First-principles data

At the r²SCAN+rVV10 with HSE06 band edges level, a Pd(111)/Ta₂O₅(100) Schottky contact (remark: this method failed a lab check: a barrier's change between two metals on one substrate) shows an electron barrier of 1.00 eV and a hole barrier of 3.68 eV. At the r²SCAN with HSE06 band edges level, crystalline NiPt/a-HfO₂, with 4.5 interfacial O atoms per nm² (remark: a learned potential made the glass; doubtful) shows a hole barrier of 2.257 eV. According to r²SCAN+rVV10 with HSE06 band edges, P42/mnm SnO2(101) on Pnma GeSe(100) has a valence offset (film less substrate) of -3.13 eV and a conduction offset (film less substrate) of -1.61 eV. At the r²SCAN+rVV10 level, CuAlTe₂(103) covered by AgInSe₂(103), fit 2 shows a work of separation of 1.36 J/m², a shortest distance across of 2.40 Å and an interface dipole of 0.20 eV.